DFT results

aqueous cleavage of the Si-O bond of Si(CH=CH2)(OH)2-OSiH3 (a cluster model of a low-k film or a silane's monolayer) by water (helped by H3PO4), with 3 extra explicit water molecules and 1 M etchant, via a direct route with no adduct, other than the lowest route identified | ωB97M-V/SMD//B3LYP-D4 (remark: this method missed its lab check) | maximum Gibbs energy rise from the reactants or any minimum to a later transition state at 25 °C: 94.5 kJ mol⁻¹
Cl* on Al-terminated γ-TiAl(110) | r2SCAN+rVV10//rev-vdW-DF2 (remark: the same calculation in rev-vdW-DF2 missed its lab check; the slab's lower magnetic state isn't used) | E_ad (negative = bound): -3.62 eV | ΔE_f [HCl(g)/H2(g) reference]: -1.35 eV
reaction Mo(HN(CH3)2)(N(CH3)2)N* → Mo(N(CH3)2)N* + HN(CH3)2* on Mo/N-terminated β-Mo2N(001) | r2SCAN+rVV10//rev-vdW-DF2 (remark: the same calculation in rev-vdW-DF2 missed its lab check) | forward activation barrier from the adsorbed reactant: 1.06 eV
hydroxylated (101) face of α-cristobalite (SiO2) bearing 4.9 Q³ silanols per nm², etch step (*O)HfF3 + HF(g) + H2O(g) → *OH + HfF4(g) + H2O(g) (HF breaking the last Hf-O back bond, with H2O as the proton's relay; once the site has reacted with 2 HF; Hf in place of the reacting Si atom; the site also has a dative bond to *OH), periodic slab with a lateral area of 1.63 nm² | r2SCAN+rVV10 (remark: not checked against measurements; a lower adsorbed state, with the proton already passed, may exist; the reference surface relaxed to a lower form) | energy change on co-adsorbing the two unreacted molecules (negative means bound): -1.48 eV
pair of neutral Ne and Zr atoms in vacuum, lowest state found, referenced to the free atoms | scalar-relativistic PBE0 (remark: not checked against measurements) | pair interaction energy at an interatomic distance of 0.5 Å: 828.9 eV | pair interaction energy at an interatomic distance of 0.6 Å: 471.6 eV | pair interaction energy at an interatomic distance of 0.7 Å: 270.2 eV | pair interaction energy at an interatomic distance of 0.8 Å: 161.4 eV | pair interaction energy at an interatomic distance of 0.9 Å: 101.4 eV | pair interaction energy at an interatomic distance of 1 Å: 66.21 eV
pair of neutral He and W atoms in vacuum, lowest state found, referenced to the free atoms | scalar-relativistic ωB97M-V (remark: not checked against measurements; lacks spin-orbit coupling, which matters here) | pair interaction energy at an interatomic distance of 0.6 Å: 142.0 eV | pair interaction energy at an interatomic distance of 0.7 Å: 84.25 eV | pair interaction energy at an interatomic distance of 0.8 Å: 51.98 eV | pair interaction energy at an interatomic distance of 0.9 Å: 32.81 eV | pair interaction energy at an interatomic distance of 1 Å: 20.86 eV | pair interaction energy at an interatomic distance of 1.1 Å: 13.10 eV
amorphous In-Zn oxide (In:Zn = 1:1), O atom (bonded to 1 In and 2 Zn; 3.90 Å from the defect) at interstitial H (charge +1; as a hydroxyl; nearest metals In at 2.5 Å, In at 2.7 Å, In at 2.7 Å, Zn at 2.8 Å and Zn at 2.9 Å) | HSE06 on r2SCAN geometries (remark: such values missed their lab check; a learned potential made the glass; includes a lasting rearrangement of the glass; the sign means little, as η is near 1) | ¹⁷O quadrupole coupling constant (C_Q): 3.21 MHz
clean p(2×2)-reconstructed Si(100) surface with asymmetric (buckled) dimers after uptake of 5.1 Cl atoms/nm², lateral cell area of 1.18 nm² | HSE06//r2SCAN+rVV10 (remark: r2SCAN+rVV10 missed its lab check on level shifts) | E_v of the slab relative to E_vac: -6.25 eV | E_LUMO − E_vac of the slab: -4.86 eV
Zr(NEt2)4 adsorbed on bare Cu(111), molecular adsorption, coverage 0.67 nm⁻² | r2SCAN+rVV10 (remark: this method missed its lab check) | energy of adsorption, negative when adsorption is favorable: -1.76 eV
wurtzite-type ZnO(10-10), clean surface, reaction Zn(hfac)2* + 2 H* (on O) → Zn vacancy holding 2 H + Zn(hfac)2(g) at a top Zn atom (originally bonded to 3 O), lateral cell area of 1.34 nm² | ωB97M-V//r2SCAN+rVV10 (remark: not checked against measurements; a state may be metastable; a structure isn't fully relaxed; crowded by its periodic images) | ΔE_des of the etch product: 3.36 eV
Ru(0001) + 7.9 Cl/nm² (adsorbed on the bare surface), lateral cell area of 0.76 nm² | r2SCAN+rVV10 (remark: this method missed its lab check on level shifts) | electron work function: 5.48 eV | change in surface work function compared with the surface before modification: 0.40 eV
gas-phase oxidative-addition pathway from Ni(CO)3 + CH4 to NiH(CH3)(CO)3 | r2SCAN-D4//ωB97X-D3(BJ) (remark: the same calculation in ωB97M-V missed its lab check on activation energies; a far lower saddle may exist) | activation enthalpy at 298 K relative to the separated reactants on the singlet surface: 197.8 kJ mol⁻¹
unpassivated clean GaN(10-10) surface, reaction NH3(g) → NH2* + H* (dissociative adsorption; NH2 goes to the Ga atom and H to the N atom) at two bonded surface atoms (bare Ga and bare N), 1.32 nm² slab cell | r2SCAN+rVV10 | net charge of the reacting Ga atom from Bader analysis of the transition state: 1.68 e | net charge of the reacting H atom from Bader analysis of the transition state: 0.50 e
the gas-phase reaction BBr3(PMe3) → BBr3 + PMe3 | a collision-limit estimate on r2SCAN-D4//PBE0-D3(BJ) (remark: not checked against measurements) | upper-limit estimate of log10(k_∞ / s⁻¹) at T = 200 °C: 2.3 | upper-limit estimate of log10(k_∞ / s⁻¹) at T = 300 °C: 5.2 | upper-limit estimate of log10(k_∞ / s⁻¹) at T = 400 °C: 7.2
the reaction AlCl* + H* → Al* + HCl* on Al-terminated Al3Ti(110) | r2SCAN+rVV10//rev-vdW-DF2 (remark: the same calculation in rev-vdW-DF2 missed its lab check) | activation energy relative to the separately adsorbed reactants: 2.16 eV
aqueous cleavage of the Sb-O bond of Sb(OH)2-OSb(OH)2 (a cluster model of the native oxide of a III-V compound of Sb) by F⁻, microsolvated by 3 extra waters, 1 mol/L etchant, associative route | LC-ωPBE-D3(BJ)/SMD//B3LYP-D4 (remark: this method missed its lab check) | complexation free energy at 25 °C (reactant complex minus separated reactants): 33.3 kJ mol⁻¹ | ΔG‡(TS1) vs. separated reactants (Sb–F formation, 25 °C): 34.0 kJ mol⁻¹ | relative free energy ΔG of the adduct IM1 at 25 °C (separated reactants taken as zero): 24.3 kJ mol⁻¹ | Gibbs free energy of TS2 (2 H transfers) relative to the separated reactants at 25 °C: 68.1 kJ mol⁻¹ | ΔG of the second intermediate vs. separated reactants (adduct, 25 °C): 63.0 kJ mol⁻¹ | Gibbs free energy of TS3 (H transfer) relative to the separated reactants at 25 °C: 64.3 kJ mol⁻¹
reaction Si(SiH3)F2-SiH3 + HF (Si-Si cleavage, aqueous, Si cluster model), microsolvated by 4 extra waters, 1 mol/L etchant, associative route | PBE0-D3(BJ)/SMD//B3LYP-D4 (remark: this method missed its lab check) | maximum Gibbs energy rise from the reactants or any minimum to a later transition state at 25 °C: 74.4 kJ mol⁻¹ | lg(k/s⁻¹) per bond from Eyring theory at 25 °C and c(etchant) = 1 mol/L: -0.2
pair of neutral V and Rb atoms in vacuum, head-on impact, CM-frame energies, lowest electronic state obtained | scalar-relativistic MP2 (remark: not checked against measurements; less sure, as one determinant describes the pair poorly) | r_min(E = 1 eV): 2.285 angstrom | r_min(E = 3 eV): 1.960 angstrom
amorphous InGaZnO4 of low density (4.75 g/cm³), O atom (bonded to 1 In, 1 Ga and 1 Zn; 2.75 Å from the defect) at an O vacancy holding one H (charge -1; as H on metal; the missing O was bonded to 2 In and 1 Zn; nearest metals In at 2.1 Å, In at 2.1 Å, Zn at 2.2 Å, Zn at 2.7 Å and Zn at 3.6 Å) | LAK on r2SCAN geometries (remark: such values missed their lab check; a learned potential made the glass; metals trap two of the electrons, and in HSE06 such forms are almost never as stable as charge +1) | ¹⁷O quadrupole coupling constant (C_Q): -4.95 MHz
otherwise H-terminated Ge(001)-2×1, band of the antisymmetric Ge-H stretch of GeH3 bonded to Ge (2 modes per cell) at the reacting site before the step GeH3* → GeH* + H2(g) (at the two atoms of one dimer (Ge-GeH3 and Ge-H)), lateral cell size 2.6 nm² | rev-vdW-DF2 | mean internuclear distance r of the bonds taking part in the stretch: 1.542 angstrom
gas-phase reaction Ru2Cl4(CO)6 → Ru2Cl4(CO)5 + CO | r2SCAN-D4//PBE0-D3(BJ) (remark: the same calculation in ωB97M-V missed its lab check) | heat of reaction, ΔH, at 298 K: 67.7 kJ mol⁻¹
aqueous conversion of [In(C3H4N2)2(H2O)4]³⁺ (octahedral, singlet, ligand bound by 2 ring N, protonated at ring N ×2) to [In(C3H4N2)2(H2O)5]³⁺ (pentagonal bipyramidal, singlet, ligand bound by 2 ring N, protonated at ring N ×2), balanced by liquid water; ligand, in any protonation state: imidazole | ωB97M-V/SMD//B3LYP-D4 with 12 explicit outer waters and a learned potential's vibrations (remark: not checked against measurements; unsure by about 10 kJ/mol) | standard Gibbs free energy change at 25 °C: 31.0 kJ mol⁻¹
tetragonal P42/nmc ZrO2 with La substituting 6.25% of the cation sites and charge-compensating vacancies on 1.56% of the O sites, epitaxial constraint: polar phase (111), biaxial strain -2%, orientation of lowest energy for this phase, 1 SQS, Zr30La2O63 | DFT (PBEsol) (remark: not checked against measurements) | orientationally averaged ε_∞: 5.50
gas-phase dissociative ionization e⁻ + TaCl5(PMe3) → TaCl5⁺ + PMe3 + 2 e⁻ | ωB97M-V//ωB97X-D3(BJ) (remark: not checked against measurements) | thermodynamic threshold energy at 0 K: 11.71 eV
monoclinic (P21/c) ZrO2 with Al on 12.5% of the cation sites, Ti on 6.25% of the cation sites and compensating vacancies on 3.12% of the O sites, stress-free, one quasi-random Zr26Al4Ti2O62 cell | DFT (PBEsol) (remark: not checked against measurements) | smallest pseudocubic lattice constant: 5.093 angstrom | intermediate pseudocubic lattice parameter: 5.138 angstrom | largest of the three pseudocubic cell lengths: 5.284 angstrom
bare TiN(100), reaction [C4H9S]* + MoOCl4 → Cl* + [C4H9S]MoOCl3* at a full inhibitor layer of butanethiol (bound by BuSH → C4H9S* + ½ H2; 5.6 per nm²), less one molecule per cell,, 1.78 nm² cell, gas at 10 Pa | transition-state theory on r2SCAN+rVV10 (remark: not checked against measurements; from a constrained structure, not a true saddle; the adsorbed precursor is ionized, so this holds only at about one per cell; the reference layer relaxed to a lower form; the top may be a constrained point on the way into the layer; with estimated vibrations) | log₁₀ of the Arrhenius prefactor for the surface reaction starting from the adsorbed state, in s⁻¹, at 400 °C: 12.2 | base-10 logarithm of the unimolecular rate constant from the adsorbed state in s⁻¹ at 400 °C: 8.7
pair of neutral Mg and Ga atoms in vacuum, lowest electronic state found, unrestricted calculation | scalar-relativistic r2SCAN | net number of unpaired electrons at 1.2 Å: 3 | net number of unpaired electrons at 1.3 Å: 3 | net number of unpaired electrons at 1.4 Å: 3 | net number of unpaired electrons at 1.5 Å: 3 | net number of unpaired electrons at 1.6 Å: 3 | net number of unpaired electrons at 1.8 Å: 3
gaseous GeF4(NCMe)⁺, doublet, in loosely held pieces, cation of: (acetonitrile)tetrafluorogermanium | ωB97X-D3(BJ) | zero-point energy: 1.520 eV
β-Si3N4, H_{i}–Ge_{Si}, charge -1, atom: N with 1 H at 1.01 Å and 2 Si at 1.69 Å, 1.0 Å from the defect | r2SCAN ΔSCF (remark: such values missed their lab check) | N 1s binding energy shift with respect to the corresponding site in the pristine bulk: -0.62 eV | N 1s BE shift referenced to the mean over N sites in the pristine host: -0.93 eV | N 1s initial-state CLS vs. the equivalent site in defect-free bulk: -0.91 eV | core-hole screening component of the nitrogen 1s XPS chemical shift vs. the same crystallographic site in the defect-free crystal: 0.29 eV
F interstitial in amorphous In-Ga-Zn-O (In:Ga:Zn = 2:1:1), fluoride site at q = -1, F–In bond lengths 2.21 and 2.25 Å, Fermi level at the CBM, referenced to ½F2 | HSE06 hybrid DFT (remark: a learned potential made the glass; not checked against measurements; one site in one model; includes a lasting rearrangement of the glass) | formation energy at charge -1: -2.97 eV
pair of neutral Ag and Te atoms in vacuum, lowest electronic state found, unrestricted calculation | scalar-relativistic r2SCAN | expectation value of the S² operator with the atoms 0.8 Å apart: 0.76 | expectation value of the S² operator with the atoms 0.9 Å apart: 0.75 | expectation value of the S² operator with the atoms 1 Å apart: 0.75 | expectation value of the S² operator with the atoms 1.1 Å apart: 0.76 | expectation value of the S² operator with the atoms 1.2 Å apart: 0.76 | expectation value of the S² operator with the atoms 1.3 Å apart: 0.76
gas-phase reaction CHCl3 → CCl3 + H | PBE0-D3(BJ) | bond-breaking enthalpy at 298 K: 369.3 kJ mol⁻¹ | molar reaction entropy Δ_rS_m at 298 K and 1 bar: 121 J/(mol K)